HfZrO4 in Pc, Sr on Hf's site next to interstitial H, polar orthorhombic phase, Hf and Zr in alternate (001) planes, charge 0, spin 1/2, about C1 symmetry, nucleus: Sr with 8 O at 2.30 to 3.03 Å and 1 H at 2.81 Å, part of the defect, 2.32 Å from the atom with the most spin by DFT-HSE06 (remark: this charge is never the stable one; the isotropic part lacks core polarization) -> isotropic ⁸⁷Sr hyperfine coupling constant -20.1 MHz, ⁸⁷Sr anisotropic hyperfine coupling b (A∥ = a + 2b) -7.15 MHz